* Sr2NiGe (space group R3m): r²SCAN+rVV10 elastic constant C11 64.3 GPa, elastic constant C12 25.6 GPa, elastic constant C13 8.4 GPa, elastic constant C33 39.2 GPa, elastic constant C44 3.8 GPa, elastic constant C14 1.7 GPa
* weberite-type Na2NiAlF7: r²SCAN+U elastic constant C44 54.2 GPa, elastic constant C55 32.8 GPa, elastic constant C66 44.9 GPa
* KOs2O6 (space group P-1, No. 2): r2SCAN elastic constant C45 6.4 GPa, elastic constant C46 -3.6 GPa, elastic constant C56 -11.4 GPa
* C5H7N3O2 (space group P-1, No. 2): r²SCAN+rVV10 elastic constant C45 4.9 GPa, elastic constant C46 1.6 GPa, elastic constant C56 3.3 GPa